Computed values

r2SCAN meta-GGA run on cadmium substituted for aluminum or gallium at the interface between Al0.25Ga0.75As and the GaAs(001) substrate, 1.56×10¹⁴ per cm² finished: E(Ga site, bulk GaAs) − E(main interface site) = -0.01 eV, relative energy ΔE (substituting for Ga in GaAs atomic layer 7, main interface site = 0) = -0.01 eV, relative energy ΔE at the substitutional Ga site in the third atomic layer of GaAs (main interface site taken as zero) = 0.00 eV, relative energy E_rel at the gallium site in the 1st atomic plane of GaAs (main interface site taken as zero) = 0.00 eV, site energy when replacing aluminum in the second atomic layer of Al0.25Ga0.75As, with the main interface site taken as zero = 0.01 eV, site energy when replacing gallium in the second atomic layer of Al0.25Ga0.75As, with the main interface site taken as zero = 0.00 eV
r2SCAN meta-GGA run on Sn in place of Si at the interface of NiSi2(001) on Si(001), 1.69×10¹⁴ per cm² (remark: an idealized interface; this method failed its lab check) finished: ΔE vs. main interface site (Si site, Si interior) = 0.02 eV, substitutional impurity energy in the seventh atomic plane of silicon, referenced to the principal interface site = 0.00 eV, E_rel (substitutional, Si atomic layer 3, main interface site = 0) = 0.00 eV, energy for Si-site substitution in the second atomic layer of Si with respect to the main interfacial site = 0.14 eV, ΔE vs. main interface site (Si site, atomic layer 1 of Si) = 0.38 eV, site energy when replacing silicon in the second atomic layer of NiSi2, with the main interface site taken as zero = 0.20 eV
HSE06 hybrid DFT run on Se substituting for Si at the C54-TiSi2(311)/Si(111) interface, 1.3×10¹⁴ per cm² (remark: the contact is strongly strained; an idealized interface; the same calculation in r2SCAN failed its lab check) finished: ΔE vs. main interface site (Si site, Si interior) = 2.16 eV, E_rel (substitutional, Si atomic layer 3, main interface site = 0) = 1.14 eV, total-energy difference for the dopant on an Si site in the first atomic plane of C54-phase TiSi2, referenced to the main interface site = 0.00 eV, substitutional impurity energy on the Si site in bulk C54-TiSi2, relative to the main interface site = 0.62 eV
HSE06 hybrid DFT run on GeO2 on Ge(001) with Al incorporated on Ge sites at the interface, 1.55×10¹⁴ per cm² (remark: a nearly equal site gives another shift; energies inside the insulator are largely the cost of charging the slab; a lone dopant may differ; an idealized interface; this method failed its lab check) finished: ΔE vs. main interface site (Ge site, Ge interior) = 2.57 eV, relative total energy with the impurity replacing an interfacial Ge atom, main interface site as zero = 0.00 eV
HSE06 hybrid DFT run on C49-TiSi2(021)/Si(110) interface with Sb substituted for Si, 1.19×10¹⁴ per cm² (remark: the contact is strongly strained; an idealized interface; the same calculation in r2SCAN failed its lab check) finished: ΔE vs. main interface site (Si site, Si interior) = 1.52 eV, E_rel (substitutional, Si atomic layer 3, main interface site = 0) = 1.02 eV, ΔE vs. main interface site (Si site, atomic layer 1 of Si) = 0.00 eV, relative energy of a dopant substituting for Si in bulk C49-TiSi2 (main interface site = 0) = 1.55 eV
HSE06 hybrid DFT run on Co substituting for Ni at the NiGe(101)/Ge(111) interface, 1.79×10¹⁴ per cm² (remark: an idealized interface; the same calculation in r2SCAN failed its lab check) finished: site energy when replacing nickel in the second atomic layer of NiGe, with the main interface site taken as zero = 0.00 eV, E(Ni site, bulk NiGe) − E(main interface site) = 0.18 eV
HSE06 hybrid DFT run on In-doped TiSi(101)/Si(001) interface (In on Si site), 1.69×10¹⁴ per cm² (remark: an idealized interface; the same calculation in r2SCAN failed its lab check) finished: ΔE vs. main interface site (Si site, Si interior) = 1.25 eV, E_rel (substitutional, Si atomic layer 3, main interface site = 0) = 0.89 eV, ΔE vs. main interface site (Si site, atomic layer 1 of Si) = 0.16 eV, relative energy E_rel at the silicon site in the 1st atomic plane of TiSi (main interface site taken as zero) = 0.00 eV, E(Si site, bulk TiSi) − E(main interface site) = 1.80 eV
r2SCAN meta-GGA run on iron substituted for aluminum or gallium at the interface between Al0.25Ga0.75As and the GaAs(001) substrate, 1.56×10¹⁴ per cm² finished: E(Ga site, bulk Al0.25Ga0.75As) − E(main interface site) = 0.01 eV, E(Al site, bulk Al0.25Ga0.75As) − E(main interface site) = 0.01 eV
HSE06 hybrid DFT run on Si→N substitution at the NiSi(001)/Si(001) junction interface, 1.12×10¹⁴ per cm² (remark: another sort of site lies lower; a nearly equal site gives another shift; the contact is strongly strained; this method puts another site lower; an idealized interface; the same calculation in r2SCAN failed its lab check) finished: E_rel (substitutional, Si atomic layer 3, main interface site = 0) = 1.16 eV, interfacial interstitial energy relative to the main interface site = -0.41 eV, ΔE vs. main interface site (Si site, atomic layer 1 of Si) = -0.10 eV, E(Si site, bulk NiSi) − E(main interface site) = 4.42 eV
HSE06 hybrid DFT run on H in an interstitial site at the interface between TiN(001) and the Si(001) substrate, 1.35×10¹⁴ per cm² (remark: the contact is strongly strained; an idealized interface; the same calculation in r2SCAN failed its lab check) finished: ΔE (interstitial in Si bulk minus main interface site) = 1.99 eV, interfacial interstitial energy relative to the main interface site = 0.00 eV, energy of the interstitial configuration in the interior of the TiN layer, measured from the primary interface site = 2.32 eV
HSE06 hybrid DFT run on interstitial sodium at the interface of silicon grown on (001)-oriented Si0.75Ge0.25, 1.66×10¹⁴ per cm² (remark: the alloy is an ordered stand-in) finished: energy of the interstitial configuration in the interior of the Si0.75Ge0.25 layer, measured from the primary interface site = -0.01 eV, interfacial interstitial energy relative to the main interface site = 0.00 eV, ΔE (interstitial in Si bulk minus main interface site) = 0.15 eV
r2SCAN meta-GGA run on Sb-doped Er3Si5(0001)/Si(111) interface (Sb on Si site), 1.3×10¹⁴ per cm² (remark: a lone dopant may differ; an idealized interface; this method failed its lab check) finished: E(Si site, bulk Er3Si5) − E(main interface site) = -0.45 eV
HSE06 hybrid DFT run on beryllium substituted for aluminum or gallium at the interface between AlAs and the GaAs(001) substrate, 1.56×10¹⁴ per cm² finished: E(Ga site, bulk GaAs) − E(main interface site) = -0.06 eV, total energy with the impurity replacing Ga in the fourth atomic layer of GaAs minus that with it at the main interface site = 0.00 eV, site energy when replacing gallium in the second atomic layer of GaAs, with the main interface site taken as zero = 0.07 eV, E(Al site, bulk AlAs) − E(main interface site) = 0.34 eV
r2SCAN meta-GGA run on substitutional C on Ge or Si sites at the Si0.5Ge0.5/Ge(001) interface, 1.55×10¹⁴ per cm² (remark: the alloy is an ordered stand-in) finished: site energy when replacing silicon in the second atomic layer of Si0.5Ge0.5, with the main interface site taken as zero = 0.00 eV, E(Ge site, bulk Si0.5Ge0.5) − E(main interface site) = 0.06 eV, E(Si site, bulk Si0.5Ge0.5) − E(main interface site) = 0.06 eV
r2SCAN meta-GGA run on Y in place of Ti at the interface of TiSi(111) on Si(001), 1.12×10¹⁴ per cm² (remark: an idealized interface; this method failed its lab check) finished: ΔE (interstitial in Si bulk minus main interface site) = 4.80 eV, site energy when replacing titanium in the second atomic layer of TiSi, with the main interface site taken as zero = 0.00 eV, relative energy ΔE at the substitutional Ti site in the third atomic layer of TiSi (main interface site taken as zero) = 0.97 eV, E(Ti site, bulk TiSi) − E(main interface site) = 1.52 eV
r2SCAN meta-GGA run on Se replacing Si at the interface between Si(001) and SiO2, abrupt interface structure, 1.69×10¹⁴ per cm² (remark: another sort of site lies lower; energies inside the oxide are probably several eV too high; a lone dopant may differ; an idealized interface; this method failed its lab check) finished: E(O site, bulk SiO2) − E(main interface site) = -0.86 eV, E(Si site, bulk SiO2) − E(main interface site) = 7.54 eV
r2SCAN meta-GGA run on interfacial Te_Si in the rough model of SiO2 on Si(001), 1.69×10¹⁴ per cm² (remark: energies inside the oxide are probably several eV too high; a lone dopant may differ; an idealized interface; this method failed its lab check) finished: ΔE vs. main interface site (Si site, Si interior) = 1.43 eV, energy at the substitutional site in the sixth Si atomic layer relative to the main interface site = 1.41 eV, E_rel (substitutional, Si atomic layer 3, main interface site = 0) = 0.86 eV, relative total energy with the impurity replacing an interfacial Si atom, main interface site as zero = 0.00 eV, ΔE vs. main interface site (Si site, atomic layer 1 of Si) = 2.26 eV, energy for Si-site substitution in the second atomic layer of Si with respect to the main interfacial site = 1.01 eV
r2SCAN meta-GGA run on P replacing Si at the interface between Si(001) and SiO2, graded interface structure, 1.69×10¹⁴ per cm² (remark: energies inside the oxide are probably several eV too high; an idealized interface; this method failed its lab check) finished: E(O site, bulk SiO2) − E(main interface site) = 1.31 eV
HSE06 hybrid DFT run on Pt in place of Ni at the interface of NiSi(001) on Si(001), 1.12×10¹⁴ per cm² (remark: the contact is strongly strained; an idealized interface; the same calculation in r2SCAN failed its lab check) finished: relative energy E_rel at the nickel site in the 1st atomic plane of NiSi (main interface site taken as zero) = 0.07 eV, ΔE vs. main interface site (Si site, atomic layer 1 of Si) = 0.11 eV, total energy with the impurity replacing Ni in the fourth atomic layer of NiSi minus that with it at the main interface site = 0.00 eV, E(Ni site, bulk NiSi) − E(main interface site) = 0.28 eV
r2SCAN meta-GGA run on In in place of Ge or Si at the interface of NiSi0.5Ge0.5(010) on Si0.5Ge0.5(001), 1.62×10¹⁴ per cm² (remark: an idealized interface; this method failed its lab check) finished: site energy when replacing germanium in the second atomic layer of NiSi0.5Ge0.5, with the main interface site taken as zero = 0.50 eV, relative energy ΔE at the substitutional Ge site in the third atomic layer of NiSi0.5Ge0.5 (main interface site taken as zero) = 0.00 eV, E(Ge site, bulk NiSi0.5Ge0.5) − E(main interface site) = 0.18 eV
r2SCAN meta-GGA run on B-doped Er3Si5(0001)/Si(111) interface (B on Si site), 1.3×10¹⁴ per cm² (remark: another sort of site lies lower; an idealized interface; this method failed its lab check) finished: interfacial interstitial energy relative to the main interface site = -0.19 eV, E(Si site, bulk Er3Si5) − E(main interface site) = -0.05 eV, energy of the interstitial configuration in the interior of the Er3Si5 layer, measured from the primary interface site = 0.10 eV
HSE06 hybrid DFT run on Ti in place of Ni at the interface of NiSi0.5Ge0.5(10-1) on Si0.5Ge0.5(111), 1.88×10¹⁴ per cm² (remark: a lone dopant may differ; an idealized interface; the same calculation in r2SCAN failed its lab check) finished: site energy when replacing nickel in the second atomic layer of NiSi0.5Ge0.5, with the main interface site taken as zero = 0.00 eV, E(Ni site, bulk NiSi0.5Ge0.5) − E(main interface site) = 1.23 eV
HSE06 hybrid DFT run on Pd(001)/GaAs(001) interface with Te on the As site, 1.56×10¹⁴ per cm² (remark: a lone dopant may differ; an idealized interface; the same calculation in r2SCAN failed its lab check on Si and Ge) finished: E(As site, bulk GaAs) − E(main interface site) = 1.23 eV, total energy with the impurity replacing As in the fourth atomic layer of GaAs minus that with it at the main interface site = 0.39 eV, site energy when replacing arsenic in the second atomic layer of GaAs, with the main interface site taken as zero = 0.00 eV
HSE06 hybrid DFT run on GaAs on Ge(001) with Te incorporated on Ge sites at the interface, 1.55×10¹⁴ per cm² finished: ΔE vs. main interface site (Ge site, Ge interior) = 0.29 eV, energy for Ge-site substitution in the second atomic layer of Ge with respect to the main interfacial site = 0.00 eV
r2SCAN meta-GGA run on Te in place of N at the interface of Pd(001) on GaN(0001), 1.42×10¹⁴ per cm² (remark: an idealized interface; this method failed its lab check on Si and Ge) finished: E(N site, bulk GaN) − E(main interface site) = 3.40 eV, substitutional impurity energy on the nitrogen site in the sixth atomic plane of GaN, referenced to the principal interface site = 2.80 eV, total energy with the impurity replacing N in the fourth atomic layer of GaN minus that with it at the main interface site = 2.25 eV, site energy when replacing nitrogen in the second atomic layer of GaN, with the main interface site taken as zero = 0.00 eV
HSE06 hybrid DFT run on Sn in place of Ge or Si at the interface of NiSi0.5Ge0.5(010) on Si0.5Ge0.5(001), 1.62×10¹⁴ per cm² (remark: an idealized interface; the same calculation in r2SCAN failed its lab check) finished: E(Si site, bulk Si0.5Ge0.5) − E(main interface site) = 0.37 eV, relative energy ΔE at the substitutional Ge site in the third atomic layer of Si0.5Ge0.5 (main interface site taken as zero) = 0.31 eV, relative energy E_rel at the germanium site in the 1st atomic plane of Si0.5Ge0.5 (main interface site taken as zero) = 0.00 eV, E(Ge site, bulk NiSi0.5Ge0.5) − E(main interface site) = 0.33 eV
r2SCAN meta-GGA run on C49-TiSi2(010)/Si(001) interface with Ga substituted for Si, 1.69×10¹⁴ per cm² (remark: a nearly equal site gives another shift; the contact is strongly strained; an idealized interface; this method failed its lab check) finished: ΔE vs. main interface site (Si site, Si interior) = 0.94 eV, energy at the substitutional site in the sixth Si atomic layer relative to the main interface site = 0.85 eV, E_rel (substitutional, Si atomic layer 3, main interface site = 0) = 0.49 eV, ΔE vs. main interface site (Si site, atomic layer 1 of Si) = 0.00 eV, relative energy of the impurity substituting for Si in the first C49-TiSi2 atomic layer, referenced to the main interface site = 0.04 eV, relative energy of a dopant substituting for Si in bulk C49-TiSi2 (main interface site = 0) = 0.36 eV
HSE06 hybrid DFT run on substitutional Si on the Ga site at the InAs/GaSb(001) interface, 1.33×10¹⁴ per cm² finished: E(Ga site, bulk GaSb) − E(main interface site) = 0.04 eV, total energy with the impurity replacing Ga in the fourth atomic layer of GaSb minus that with it at the main interface site = 0.03 eV, site energy when replacing gallium in the second atomic layer of GaSb, with the main interface site taken as zero = 0.00 eV
HSE06 hybrid DFT run on Cl as an interstitial at the interface of Si0.5Ge0.5 on Ge(001), 1.55×10¹⁴ per cm² (remark: the alloy is an ordered stand-in) finished: ΔE (interstitial in Ge bulk minus main interface site) = 0.21 eV, interfacial interstitial energy relative to the main interface site = 0.00 eV, energy of the interstitial configuration in the interior of the Si0.5Ge0.5 layer, measured from the primary interface site = -0.01 eV
r2SCAN meta-GGA run on Be in place of Al or Ga at the interface of Al0.5Ga0.5As on GaAs(001), 1.56×10¹⁴ per cm² finished: E(Ga site, bulk Al0.5Ga0.5As) − E(main interface site) = 0.17 eV, E(Al site, bulk Al0.5Ga0.5As) − E(main interface site) = 0.16 eV
r2SCAN meta-GGA run on Hf in place of Ti at the interface of TiSi(101) on Si(001), 1.69×10¹⁴ per cm² (remark: an idealized interface; this method failed its lab check) finished: ΔE vs. main interface site (Si site, Si interior) = 3.88 eV, relative energy E_rel at the titanium site in the 1st atomic plane of TiSi (main interface site taken as zero) = 0.12 eV, site energy when replacing titanium in the second atomic layer of TiSi, with the main interface site taken as zero = 0.23 eV, relative energy ΔE at the substitutional Ti site in the third atomic layer of TiSi (main interface site taken as zero) = 0.00 eV, E(Ti site, bulk TiSi) − E(main interface site) = 0.02 eV
r2SCAN meta-GGA run on Cu interstitial at the NiSi(101)/Si(111) interface, 1.95×10¹⁴ per cm² (remark: another sort of site lies lower; a lone dopant may differ; an idealized interface; this method failed its lab check) finished: ΔE (interstitial in Si bulk minus main interface site) = 1.80 eV, interfacial interstitial energy relative to the main interface site = 0.00 eV, energy of the interstitial configuration in the interior of the NiSi layer, measured from the primary interface site = 1.83 eV, E(Ni site, bulk NiSi) − E(main interface site) = 0.49 eV